Computed values

At the DFT (r2SCAN) level, trigonal Co2AsO6 in P312 shows a heat of formation of -1.17 eV/atom.
According to DFT (r2SCAN), tetragonal CaLa2AlN in P4/mmm has a net spin moment of 0.00 μB/atom.
According to hybrid DFT (HSE06), Be2SnF6 in C2 has a calculated energy band gap of 5.71 eV.
At the AMSET (r2SCAN's bands fitted to HSE06's, with spin-orbit coupling) level, orthorhombic Rb2PtTe2 in Immm (temperature: 300, bands: hse06, carriers: holes, doping: 19) shows an AMSET-calculated p-type mobility at 300 K along the axis with the second-highest mobility of 8 cm²/(V s), a ratio of POP to total scattering rate for holes in the pristine crystal at T = 300 K of 99 %, an intrinsic hole–polar-phonon scattering rate at 300 K of 155.9 per ps, a σ (p = 10¹⁹ cm⁻³, 300 K, AMSET) of 43 S/cm and a p-type Seebeck coefficient S (10¹⁹ cm⁻³, 300 K, AMSET) of 330 uV/K.
According to hybrid DFT (HSE06), orthorhombic KBi3O4Cl2 in Amm2 has a calculated Eg^dir of 3.73 eV, a crystal density of 6.69 g/cc and an E_hull (compound itself excluded from the hull) of 11 meV per atom.
According to DFT (r2SCAN), hexagonal Zr7Rh3 in P63mc has a V/N of 20.9 Å³/atom.
At the HSE06+D3 level, monoclinic zinc gallium selenide in C2/m shows a heat of formation of -0.69 eV/atom.
At the DFT (r2SCAN) level, HfIr2B2C in I4/mmm shows a heat of formation of -0.37 eV/atom.
Experiment gives HfPt3 (P63/mmc) a formation enthalpy of -513 kJ/mol (298 K). At the DFT (r2SCAN) level, D024 HfPt3 in P63/mmc shows a heat of formation of -1.15 eV/atom.
According to DFT (r2SCAN), tetragonal Hf2TiSb in I4/mcm has a root-mean-square Fermi speed ⟨v_F²⟩^(1/2) of 2.73 10⁵ m/s.
In experiments on AgGaSnSe4 (tetragonal), the band gap is 1.7 eV. According to hybrid DFT (HSE06), tetragonal AgGaSnSe4 in I-4 has a calculated energy band gap of 1.85 eV.
At the DFT (r2SCAN) level, hexagonal LiSrP in P63/mmc shows an ion-clamped dielectric constant (r²SCAN) of 6.97.
At the DFT (r2SCAN) level, CsCl-type YTl in Pm-3m shows a crystal density of 9.00 g/cc, an E_hull (compound itself excluded from the hull) of 30 meV per atom, an atomization energy per atom of 3.56 eV/atom and an electronic density of states at the Fermi level N(EF) of 0.69 per eV per atom.
According to r2SCAN+rVV10, rhombohedral barium hexafluorotitanate in R-3m has a net spin moment of 0.00 μB/atom.
According to DFT (r2SCAN), orthorhombic BeThB2O6 in Pca21 has a V/N of 8.7 Å³/atom.
According to DFT (r2SCAN), orthorhombic LiCaVO4 in Imma has a high-frequency dielectric constant of 3.47, a minimum optical vibrational frequency of -216 cm^-1 and a frequency of the highest optical mode at the Γ point (LO–TO splitting included) of 929 cm^-1.
At the phonons alone in PBEsol, at 300 K level, Th2Zn in I4/mcm shows an electron mean free path λ (300 K) of 3.9 nm.
According to r2SCAN+D4, monoclinic AsIO4 in C2/c has a calculated energy band gap of 2.61 eV.
At the DFT (r2SCAN) level, trigonal LaNi2Rh3H6 in P3m1 shows a frequency of the highest optical mode at q = 0 neglecting LO–TO splitting of 1439 cm^-1, a minimum optical vibrational frequency of 67 cm^-1 and a frequency ω for in-phase motion of hydrogen and its periodic copies of 1026 cm^-1.
At the r2SCAN, of the electrons alone, at long wavelengths level, cubic RhSbS in P213 shows an optical index n of 4.208 and a birefringence magnitude of 0.000.
At the r2SCAN, from the optical spectrum level, cubic nickel triphosphide in Im-3 (wavelength: 633, thickness: 10) shows a Drude plasma energy ħω_p of 2.66 eV.
According to r2SCAN+rVV10, orthorhombic KLaRhH6 in Pmmm has a majority-minus-minority spin polarisation of the current of 0.0 %, a root-mean-square Fermi speed ⟨v_F²⟩^(1/2) of 7.77 10⁵ m/s, a smallest principal value of the plasma frequency tensor of 0.66 eV, a ρλ product of 44.0 10⁻¹⁶ Ω m², a best-axis ρλ product of 17.0 10⁻¹⁶ Ω m² and a resistivity scaling figure of merit ρ0 × λ (worst axis) of 385.4 10⁻¹⁶ Ω m².
At the DFT (r2SCAN) level, orthorhombic RbLu2F7 in Cccm shows a calculated energy band gap of 6.59 eV.
According to phonons alone in PBEsol, at 300 K, cubic Sc2TcZn in Fm-3m has an electron mean free path λ (300 K) of 5.0 nm.